Computed values

Calculations on the gas-phase dissociative electron attachment e⁻ + AsHPh → AsH⁻ + Ph with r2SCAN-D4//ωB97X-D3(BJ) (remark: not checked against measurements) yield a thermochemical threshold at 0 K of 1.91 eV.
Calculations on the band of the rock of SiH2 bonded to Cl and O (mixed with the twist of SiH2 bonded to Cl and O; one mode per cell) at the reacting site after the step O-H* + SiH2Cl2 → O-SiH2Cl* + HCl on hydroxylated α-Al2O3(0001), with 15.3 bridging OH per nm² (1.4 nm² cell) with r2SCAN+rVV10 (remark: not checked against measurements; the product may have lower forms) yield an IIR per cell (E ⊥ surface) of 1.8 km/mol.
Calculations on Sn_Ga in hexagonal GaN with HSE (remark: this method missed its lab check) yield a most positive stable charge of 1 e and a lowest value of q among the stable charge states of 0.00 e.
With harmonic transition-state theory on optB88-vdW//rev-vdW-DF2, we obtain for AlHCl_ads → AlH_ads + Cl_ads on aluminum-terminated RuAl(100) (remark: the same calculation in rev-vdW-DF2 missed its lab check on barriers) a decadic logarithm of the forward rate coefficient in s⁻¹ at 200 °C of 7.8, a decadic logarithm of the forward rate coefficient in s⁻¹ at 300 °C of 8.7, a decadic logarithm of the forward rate coefficient in s⁻¹ at 400 °C of 9.3 and a 300 °C reverse rate constant per site at unit coverages, log10(k/s⁻¹) of 9.2.
Calculations on the reaction Ge-H* + SiH2Cl2 → Ge-SiH2Cl* + HCl on Ge(100)-(2×1), with one H on each dimer atom (1.28 nm² cell, gas at 10 Pa) with transition-state theory on optB88-vdW//r2SCAN+rVV10 (remark: r2SCAN+rVV10 missed its lab check on sticking probabilities; with estimated vibrations) yield a log₁₀ of the net reaction rate per surface site (s⁻¹) at 150 °C, side reactions ignored of -13.7, a log₁₀ of the net reaction rate per surface site (s⁻¹) at 250 °C, side reactions ignored of -11.0, a log₁₀ of the net reaction rate per surface site (s⁻¹) at 350 °C, side reactions ignored of -9.1 and a log₁₀ of the net reaction rate per surface site (s⁻¹) at 450 °C, side reactions ignored of -7.7.
Calculations on the gas-phase dissociation AlMe(Me-amd)⁺ → AlMe⁺ + Me-amd (Me-amd: N,N'-dimethylacetamidinato) with ωB97M-V//ωB97X-D3(BJ) (remark: not checked against measurements) yield an energy change on dissociation at 0 K of 6.18 eV.
Calculations on the post-reaction complex of the gas-phase protolysis RhCl(PF3)2 + HI → RhI(PF3)2 + HCl (in the singlet electronic state) with PW6B95-D3(BJ)//ωB97X-D3(BJ) (remark: not checked against measurements) yield a H(298 K) − ΣH(free reactants, 298 K) of -103.7 kJ/mol.
Calculations on perovskite-type SrTiO3 in which hafnium replaces 1 of the titanium atoms in 4 formula units (single-domain (110) thin film, 0% in-plane biaxial strain, P1 structure, pseudocubic notation with a ≤ b, 0 K, strain held fixed) with LDA (remark: the same calculation in r2SCAN+rVV10 missed its lab check; for one orientation of the dopants; seems to include a switch that may be irreversible; the cell is polar, so this may be a frozen ferroelectric's response; r2SCAN+rVV10 missed a lab check of how strain shifts anatase's soft mode; omits the quantum motion that keeps real SrTiO3 non-polar) yield a polarisation response to a 1 MV/cm field normal to the film, in the more polarisable sense of 27.89 μC/cm² and an out-of-plane Wst at 1 MV/cm (softer field polarity) of 3.93 J/cm³.
With r2SCAN + T-matrix and Boltzmann transport, we obtain for F_As in cubic BAs (charge state +1, 1 unpaired electron, off-center F, free-carrier scattering neglected) (remark: this method missed its lab check on dopants that give free carriers; leaves out scattering by the defect's spin or reorientation) a kL (300 K, defect conc. 1e17 cm⁻³) of 1400 W m-1 K-1, a lattice thermal conductivity κL (300 K, 1e18 defects/cm³) of 1040 W m-1 K-1, a lattice thermal conductivity at room temperature for a defect concentration of 1 × 10¹⁹ cm⁻³ of 357 W m-1 K-1 and a lattice thermal conductivity at room temperature for a defect concentration of 1 × 10²⁰ cm⁻³ of 91.9 W m-1 K-1.
With optB88-vdW//r2SCAN+rVV10, we obtain for the reaction [C4H7O2]* + MoO2Cl2 → Cl* + [C4H7O2]MoO2Cl at a full inhibitor layer of butanoic acid (bound by nPrCOOH + OH* → C4H7O2* + H2O; 3.4 per nm²), less one molecule per cell, on non-crystalline SiO2 with 4.1 surface OH groups per square nanometer (1.45 nm² supercell) (remark: not checked against measurements; from a constrained structure, not a true saddle; one patch of a glass that a learned potential made; the slab has a lower form) a transition-state energy referenced to the reactants at infinite separation of 0.65 eV and a transition-state energy relative to the adsorbed state of 1.49 eV.
With detailed balance with unit sticking on optB88-vdW//rev-vdW-DF2, we obtain for IrF4 adsorbed on Ir(111) (remark: the same calculation in rev-vdW-DF2 missed its lab check on binding energies) a common logarithm of the desorption rate coefficient k_des in s⁻¹ at 200 °C of -11.5, a common logarithm of the desorption rate coefficient k_des in s⁻¹ at 300 °C of -6.6 and a common logarithm of the desorption rate coefficient k_des in s⁻¹ at 400 °C of -3.2.
Calculations on the gas-phase reaction AlMeCl2(CO) → AlMeCl2 + CO with ωB97M(2)//PBE0-D3(BJ) (remark: this method missed its lab check) yield a bond-breaking enthalpy at 298 K of 36.5 kJ/mol.
Calculations on Si at the Cu(111)/TaN(0001) coincidence interface with N-terminated WC-type TaN (1 solute per 0.66 nm², 4:3 surface unit cell match, twist angle 30°, TaN strain -0.6% and -0.6%) with RPBE (remark: the same calculation in r2SCAN missed its lab check; an idealized interface, with no sites tried inside the TaN; the fracture surfaces are metastable) yield a Rice-Wang change in work of separation per solute atom, solute on the Cu fracture surface (negative if embrittling) of 0.18 eV.
Calculations on Ni_Si in 4H-SiC (Si_h site, net magnetic moment 1 μB when the charge is +1 and 2 μB when it is 0) with HISS (remark: such values missed their lab check) yield a PL band width W(0 K) for electron capture by the +1 state of 0.37 eV.
With r²SCAN, we obtain for polar orthorhombic (Pca21) ZrO2 with Ce on 12.5% of the cation sites ((111) film at -2% biaxial strain, one quasi-random Zr28Ce4O64 cell, single domain, axis 1 the long one and 3 along the polarization as counted from fluorite) (remark: not checked against measurements) a stiffness coefficient C44 of 78 GPa, a stiffness coefficient C55 of 76 GPa and a stiffness coefficient C66 of 112 GPa.
With r2SCAN+rVV10, we obtain for the reaction Si-CH3 + H2O → Si-OH + CH4 of one molecule with one Si-CH3 bond in hydrogenated amorphous silicon carbide (SiC:H) with 42% H (modelled as Si40C44H60) (at one 1.88 Å bond picked as typical, with the attacked Si bonded to 1 H and 3 C, and the leaving C to 3 H and 1 Si at angles of 109°, 111° and 115° to the bond, with the molecule beside it, before it reacts) (remark: the glass is a bond-switching model) a Bader charge on the attacked Si atom of 2.74 e, a Bader effective charge of the departing C atom of -0.70 e, a net atomic charge of the molecule's O from Bader analysis of -1.23 e and a q_Bader(transferred H) of 0.59 e.